Simulation summary

Q: What does r²SCAN give for Ir5RhCo8 [C2, no. 5] (remark: doubtful)?
A: The energy relative to the composition-weighted average of Ir3Co4 and Rh3Co4 in their Imm2 forms is -0.447 meV atom⁻¹.